First-principles data

When GaNb3N4 (Pm-3m, no. 221) is calculated with DFT (PBEsol), the calculated band gap is 0.0 eV. When K5AgI4 (I4/mmm, no. 139) is calculated with hybrid DFT (HSE06), the calculated band gap is 2.1 eV. When CuMg2GaSe4 (I-42m, no. 121) (temperature: 300, mass of: Se, mass: 32.1) is calculated with Boltzmann equation in r2SCAN, with Se's mass set to 32.1, the mean lattice thermal conductivity at 300 K by the Boltzmann equation in r2SCAN, with one element's mass changed is 5.51 W/(m K), the lattice thermal conductivity in its best direction at 300 K by the Boltzmann equation in r2SCAN, with one element's mass changed is 5.73 W/(m K), the lattice thermal conductivity in its worst direction at 300 K by the Boltzmann equation in r2SCAN, with one element's mass changed is 5.08 W/(m K), the ratio of the best direction's lattice thermal conductivity to the worst's at 300 K by the Boltzmann equation in r2SCAN, with one element's mass changed is 1.13, the mean lattice thermal conductivity with one isotope of each element at 300 K by the Boltzmann equation in r2SCAN, with one element's mass changed is 5.58 W/(m K) and the mean width of the phonons, as a share of their frequency, at 300 K by the Boltzmann equation in r2SCAN, with one element's mass changed is 2.23 %. We ran Boltzmann equation in r2SCAN on Hg2GeSiAs4 (I-4, no. 82) (remark: without scattering by electrons) and found that its ratio of the best direction's lattice thermal conductivity to the worst's at 300 K by the Boltzmann equation in r2SCAN is 1.17, its lattice thermal conductivity in its worst direction at 300 K by the Boltzmann equation in r2SCAN is 0.99 W/(m K) and its mean lattice thermal conductivity in r2SCAN at 300 K is 1.1 W/(m K). When ZnBe3Te4 (I-42m, no. 121) (temperature: 600, bands: hse06, carriers: electrons, doping: 19) is calculated with derived from AMSET without the carriers' screening of phonons (r2SCAN's bands fitted to HSE06's, with spin-orbit coupling), and from the phonons' Boltzmann equation (r2SCAN+rVV10), the peak figure of merit with electrons at 600 K for the lattice scaled from 300 K is 0.163. We ran DFT (r2SCAN) on the (131) surface of Ti6N5 (C2/m) and found that its surface energy is 1.6 J/m². We ran hybrid DFT (HSE06) on KPt4O8 (C2/m, no. 12) and found that its volume is 17 Å³ per atom. We ran hybrid DFT (HSE06) on YSc2N3 (P-3m1, no. 164) and found that its calculated least direct gap is 1.76 eV, its density is 4.94 g/cm³ and its energy above competing phases is 54 meV/atom. We ran DFT (r2SCAN) on CoNi7 (Fm-3m, no. 225) and found that its bulk modulus is 217 GPa. When CaCu4In (F-43m, no. 216) is calculated with r2SCAN, from the Fermi surface, the mean plasma frequency is 5.12 eV. When Li2HgSiTe4 (I-42m, no. 121) is calculated with r2SCAN+rVV10, the shear modulus is 12 GPa and the Young's modulus is 32 GPa. When Ca2PF (R-3m, no. 166) is calculated with DFT (r2SCAN), the formation energy is -2.2 eV per atom.